K2Li2TiSe4 [No. 21]; r2SCAN; frequency of the strongest Raman line 220 cm⁻¹; scattering efficiency of the strongest Raman line above 50 cm⁻¹ 759.7 10⁻⁹ per cm and steradian; scattering efficiency of all the Raman lines above 50 cm⁻¹, longitudinal ones aside 1824.8 10⁻⁹ per cm and steradian; share of the strongest Raman line in the area of all above 50 cm⁻¹, longitudinal ones aside 42 %; highest vibration at Γ, without the longitudinal shift 472 cm⁻¹